DFT results

[PBE+D3(BJ)] Bi2Te3 (R-3m, No. 166), -1.2% (0001) biaxial strain: strain normal to the (0001) plane = 1.272 %
[DFT (PBEsol)] Y3GeN3O2 (Fmm2, No. 42), cell parameters taken from La3GeN3O2 (remark: doubtful: a control may not isolate what it is meant to, or may not be quite as described): hole mass (harmonic mean over directions) = 1.602 m_e
[r2SCAN+D3(BJ)] SnS2, isolated sheet, +4% uniaxial strain along the shortest lattice vector (remark: without LO-TO splitting): highest zone-center phonon frequency = 354 cm⁻¹
[DFT (PBEsol)] ordered Hf0.25Zr0.75S2 (I-42m, No. 121): formation energy = -1.40 eV per atom
[DFT (PBE)] Li2Mg2NP (R3m): calculated smallest direct gap = 0.678 eV
[HSE06@PBE] BaZrO2I2 (P4mm, No. 99): calculated band gap = 2.12 eV
[DFT (PBEsol)] NbMoAl10 (R-3, No. 148), uniaxially strained by -3% along [0001]: density of states within about 0.4 eV of the Fermi level = 0.204 states/eV per atom, energy relative to the unstrained cell = 11.43 meV/atom, uniaxial stress, positive in tension = -7.858 GPa
[MACE-MPA-0 (machine-learned potential)] Ga3Sn (Cm, No. 8): shear modulus (Hill average) = 12.22 GPa, Young's modulus (Hill average) = 33.45 GPa
[PET-OMat-S (machine-learned potential)] γ′-Fe4C, uniaxially strained by +0.8% along [110]: volume = 10.7 Å³ per atom
[PET-OMat-S (machine-learned potential)] Ba2YCu3O8 (P4/mmm, No. 123): volume = 12.8 Å³ per atom
[PBE+D3(BJ)] Hf3S4Se2 (P-3m1): volume = 22.5 Å³ per atom
[DFT-LDA] Mg3Cd5Se2Te6 (R3m, No. 160): lattice constant a = 4.447 Å, lattice constant c = 87.03 Å, density = 5.208 g/cm³, mean distance to the nearest neighbour = 2.706 Å